First-principles data

| crystal | case | theory | remark | quadrupole coupling eQVzz/h of ¹⁷O [MHz] | net spin on the atom (in its Voronoi cell) [electrons] |
|---|---|---|---|---|---|
| monoclinic HfO$_2$ | Si$_\text{Hf}$–Ti$_\text{Hf}$ center, charge +1, spin 1/2, about C1 symmetry, nucleus: O with 3 Hf at 2.06 to 2.16 Å, 2.57 Å from the atom with the most spin | r2SCAN on HSE06 geometries | a lower, rearranged state exists | -1.13 | 0.015 |